DFT results

defect complex of a threefold-coordinated vacancy with adjacent zirconium and scandium impurities in HfO<sub>2</sub> at Δμ(O) = −2 eV
functional: VASP (HSE06 single points, Freysoldt)
thermal trap depth (1st electron): 1.74 eV
E<sub>rel</sub> (first electron): 1.20 eV
E<sub>b</sub>: 0.963 eV